Simulation summary

rVV10 run on ordered W₀.₂₅Mo₀.₇₅S₂ in P-6m2, neutral interstitial W, 48-atom supercell, referenced to the pure elements finished: formation energy E_f = 5.7 eV
DFT (PBEsol) run on Al₂In₃P₃As₂ in R3m, (11-20) facet, film thickness 4.1 Å finished: ionization potential = 5.5 eV
DFT (PBEsol) run on PtSeTe in P3m1, neutral antisite Pt on the Se sublattice, 27-atom supercell, referenced to the pure elements finished: formation energy E_f = 0.6 eV
DFT-LDA run on SnGe₂O₆ in C222 finished: Γ-point frequency of the computational cell's topmost phonon branch = 1031 cm-1
MACE-MPA-0 (machine-learned potential) run on manganese disulfide (MnS₂) in Pa-3 finished: volume = 14 Å^3/atom
r2SCANh run on Cs2AuCuO2 in C2/m, (010) surface, 8.7 Å film finished: electron affinity χ = 1.2 eV
vdW-DF-C09 run on ordered Cd₀.₅Hg₀.₅Se in P-4m2, neutral antisite Hg on the Cd sublattice, 32-atom supercell, referenced to the pure elements (remark: doubtful: it includes the strain energy of another functional's geometry) finished: formation energy E_f = 0.6 eV
DFT (PBE) run on GaInNAs in P3m1, (11-20) facet, film thickness 5.6 Å finished: ionization potential = 5.1 eV
EAM (force field) run on Fe2PtPd in P4/mmm finished: volume = 13 Å^3/atom
DFT (PBE) run on germanium monoselenide (GeSe), sheet finished: electron affinity χ = 3.4 eV
DFT (PBEsol) run on ordered Zr₀.₅Ti₀.₅O₂ in Pmma, (100) facet, film thickness 9.7 Å finished: electron affinity χ = 4.2 eV
DFT (PBE) run on Al5InP6 in P31m finished: calculated density = 2.783 g/cc, ⟨d_NN⟩ = 2.395 angstrom, lattice constant a = 6.815 angstrom, lattice constant c = 6.463 angstrom, mean interatomic distance between indium and its 4 nearest neighbouring atoms = 2.559 angstrom, mean interatomic distance between aluminum and its 4 nearest neighbouring atoms = 2.387 angstrom
DFT (PBE) run on AgCuAl2, (110) film, about 8 Å thick, with Pd for the outermost Ag (remark: doubtful) finished: electronic DOS in a window of about ±0.2 eV centered on the Fermi energy = 0.327 states/eV per atom
rev-vdW-DF2 run on ordered FeS₀.₅Se₀.₅ in P4mm finished: bulk modulus B_0 = 46 GPa
PET-OMat-S (machine-learned potential) run on Ni3P2Cl2 in C2/m finished: bulk modulus B_0 = 85 GPa
DFT (PBE) run on Mo₅W₂ in C2/m, (001) facet, film thickness 10.3 Å finished: work function φ = 4.0 eV
DFT (PBEsol) run on AlGaNP in P3m1, Si incorporated on the Ga sublattice (next to 4 N), 1 in every 8 substituted finished: lattice constant a = 3.639 angstrom, lattice constant c = 11.37 angstrom, mean dopant-site bond length (CN = 4) = 1.768 angstrom, lattice volume change on a per-atom basis = 5.021 %
DFT-LDA run on CuNiCoRu in I-4m2, (100) facet, film thickness 3.6 Å finished: ionization potential = 5.1 eV
r2SCAN meta-GGA run on Nb₂TaCN₂ in Imm2, (010) facet, film thickness 8.8 Å finished: electronic DOS in a window of about ±0.2 eV centered on the Fermi energy = 0.402 states/eV per atom
r2SCAN+D3(BJ) run on titanium trisulfide (TiS₃) in P2₁/m, sheet, 1 monolayer finished: ionization potential = 5.6 eV
DFT (PBEsol) run on MgCdAl4O8 in F-43m, neutral Mg-on-Al antisite, 28-atom cell finished: total magnetization of the cell = 0.999 Bohr magnetons, highest spin magnetic moment among all atomic sites = 0.137 Bohr magnetons
r2SCAN+D3(BJ) run on vacancy-ordered double perovskite cesium hexachlorostannate(IV), neutral interstitial Sn, periodic cell with 36 atoms (remark: doubtful: the moment doesn't fit the electron count, so bands are partly filled on this k-mesh) finished: total magnetization of the cell = 1 Bohr magnetons, highest spin magnetic moment among all atomic sites = 0.112 Bohr magnetons
DFT (PBE) run on Al₃GaPBi₂Sb in Cm finished: electron band mass = 0.03 m0
MACE-MPA-0 (machine-learned potential) run on HgCdZnMgSe₄ in Pm finished: heat of formation = -0.7 eV atom⁻¹
DFT (PBEsol) run on ZrHf₃Ge₄Si₄ in C222 finished: heat of formation = -0.6 eV atom⁻¹
PBE+rVV10L run on ordered Ba₀.₅Sr₀.₅O in P4/mmm, (110) facet, film thickness 13.6 Å finished: electron affinity χ = 1.3 eV
PBE0 run on VTaO₅ in Pmc2₁ finished: calculated band gap E_g = 3.5 eV
SevenNet-l3i5 (machine-learned potential) run on MnCdSSe in R3m (remark: not the ground state) finished: volume = 21 Å^3/atom
DFT (PBEsol) run on orthorhombic nickel monosilicide in Pnma, Ge incorporated on the Si sublattice, 12.5% Ge substitution finished: electronic DOS in a window of about ±0.4 eV centered on the Fermi energy = 0.278 states/eV per atom
DFT-LDA run on GeSi₂N₄ in Pm, S incorporated on the N sublattice (site 5 of 8), 1 in every 16 substituted (remark: doubtful: it includes the strain energy of another functional's geometry) finished: substitution energy E_sub = 4.1 eV
DFT (PBEsol) run on ReVSi₄ in C2/m, (100) facet, film thickness 15.4 Å finished: electronic DOS in a window of about ±0.2 eV centered on the Fermi energy = 0.453 states/eV per atom
r2SCAN+rVV10 run on Nb₂Hf in P-3m1, (11-20) facet, film thickness 9.4 Å finished: electronic DOS in a window of about ±0.2 eV centered on the Fermi energy = 1.311 states/eV per atom